Calculated properties

Within ωB97M-V/SMD//B3LYP-D4, the aqueous oxidation of the Si-H bond of Si-H on the dimer of a nine-atom cage cut from Si(100) and capped with H (a cluster model of silicon) by H2O2 with HCl (+3 explicit H2O, [preassociated etchant] = 1 M, one-step oxidation) (remark: this method missed its lab check) is found to have a Gibbs free energy of the reactant complex relative to the separated reactants at 25 °C of 23.8 kJ/mol and a ΔG_PC relative to isolated reactants (T = 25 °C) of -391.6 kJ/mol.
Within PBE0-D3(BJ)//ωB97X-D3(BJ), the gas-phase dissociative electron attachment e⁻ + Te(NH2)(NHtBu) → Te(NH2)⁻ + NHtBu (remark: not checked against measurements) is found to have an E_th (thermochemical, 0 K) of 0.57 eV.
The reaction Si-Si + CH3OH → Si-OCH3 + H-Si of one molecule with one Si-Si bond in a-Si:H supercell of composition H12Si108 (hydrogen atomic fraction 10%) (at one 2.45 Å bond picked for a low transition state, with the attacked Si bonded to 1 H and 3 Si, and the leaving Si to 4 Si at angles of 109°, 119° and 122° to the bond, with the molecule beside it, before it reacts) was studied in r2SCAN+rVV10 (remark: a learned potential made the glass), where its Si–Si distance between the attacked center and the leaving atom equals 2.45 Å, its d(Si–O) between the attacked atom and the O from the molecule equals 3.20 Å, its O(molecule)–H(transferred) distance equals 0.97 Å and its interatomic distance between the departing Si and the migrating H equals 4.73 Å.
Within HSE06+rVV10 on r2SCAN+rVV10 geometries, single Na atom on suspended pristine single-layer 1H-WSe2, 4% biaxial tension applied (remark: not checked against measurements) is found to have a through-sheet diffusion barrier from where the atom lands of 3.77 eV.